Computed values

Task: estimate the r2SCAN result for Ni3Co3Cr2 (Fmmm) (remark: doubtful).
Answer: heat of formation 0.16 eV atom⁻¹

Q: What does SevenNet-0 (machine-learned potential) give for Ir6CrMn (P-6m2)?
A: The heat of formation is -0.21 eV atom⁻¹.